Computed values

r²SCAN predicts that Ta4Cr2Ge3C3 (C2/c) has a Bader volume averaged over Ta sites of 12.8 Å³, a Bader volume averaged over Cr sites of 9.7 Å³, a Bader volume averaged over Ge sites of 18.8 Å³ and a Bader volume averaged over C sites of 11.2 Å³.